Calculated properties

According to r²SCAN, Ba3Sn2O7 [I4/mmm] has a net spin moment of 0.00 μB per atom.

According to r²SCAN, monoclinic Sr5LaO6 [C2/m] has a net spin moment of 0.00 μB per atom.

According to r²SCAN+rVV10, triclinic RhSb16Si16Te47 [P1] has a net spin moment of 0.00 μB per atom.

At the r²SCAN+rVV10 level, orthorhombic AgSn2Se3 [Immm] shows a net spin moment of 0.00 μB per atom.

At the HSE level, rhombohedral MgScAlO4 [R3m] shows a net spin moment of 0.00 μB per atom.

According to r²SCAN, monoclinic Fe5Pd7 [C2/m] has a net spin moment of 1.48 μB per atom.

According to rev-vdW-DF2, trigonal Bi4As2S3 [P-3m1] has a net spin moment of 0.00 μB per atom.

According to r²SCAN, Mo6AlGe [P-4m2] has a net spin moment of 0.00 μB per atom.

According to r²SCAN+rVV10, tetragonal Ti2Cu [I4/mmm] has a net spin moment of 0.00 μB per atom.

According to HSE, β-SiB3 has a net spin moment of 0.00 μB per atom.

According to r²SCAN+rVV10, spinel CdGa2O4 [Fd-3m] has a net spin moment of 0.00 μB per atom.

At the r²SCAN level, Mn2FeAl3 [C2/m] shows a net spin moment of 0.00 μB per atom.

According to r²SCAN, orthorhombic MnFe14Ga [Cmmm] has a net spin moment of 2.48 μB per atom.

According to r²SCANh, monoclinic Mg4Zn12Se15S [Cm] has a net spin moment of 0.00 μB per atom.

At the r²SCAN level, tetragonal LiTaPd6 [P4/mmm] shows a net spin moment of 0.00 μB per atom.

At the r²SCAN0 level, monoclinic Sr23CuHf4O32 [Cm] (remark: the magnetic order is undecided) shows a net spin moment of 0.02 μB per atom.

At the r²SCAN level, LaCu3Se3 [P-31m] shows a net spin moment of 0.00 μB per atom.

At the r²SCAN+rVV10 level, CuAlTeS [Cc] shows a net spin moment of 0.00 μB per atom.

At the r²SCAN+rVV10 level, Li5AlCl8 [Cmmm] shows a net spin moment of 0.00 μB per atom.

According to r²SCAN+rVV10, shandite-type Rh3Tl2S2 has a net spin moment of 0.00 μB per atom.

At the r²SCAN level, tetragonal Pt5ZnSi [P4/mmm] shows a net spin moment of 0.00 μB per atom.

According to r²SCAN, orthorhombic Ac7Pt5Tl [Cmcm] has a net spin moment of 0.00 μB per atom.

According to r²SCAN, rhombohedral Zn3AlAsS3 [R3m] has a net spin moment of 0.00 μB per atom.

According to r²SCAN, triclinic La4MgTi3O12 [P-1] has a net spin moment of 0.10 μB per atom.

According to r²SCAN, tetragonal Li4OCl2 [I4/mmm] has a net spin moment of 0.00 μB per atom.

At the r²SCAN level, tetragonal Ni6InAs [P4/mmm] (remark: the magnetic order is undecided) shows a net spin moment of 0.04 μB per atom.

At the r²SCANh level, Ag16Ga8B8OS31 [P1] shows a net spin moment of 0.00 μB per atom.

At the r²SCAN level, orthorhombic Zr2Ti3Sn5O15 [Pmm2] shows a net spin moment of 0.00 μB per atom.

At the r²SCAN level, orthorhombic La3BO3N2 [Pnma] shows a net spin moment of 0.00 μB per atom.

At the r²SCAN+rVV10 level, LiAgGa2Te4 [I-4] shows a net spin moment of 0.00 μB per atom.

According to r²SCAN+rVV10, orthorhombic BaLa2MgO5 [Immm] has a net spin moment of 0.00 μB per atom.

At the r²SCAN level, orthorhombic CaCd3O4 [Cmmm] shows a net spin moment of 0.00 μB per atom.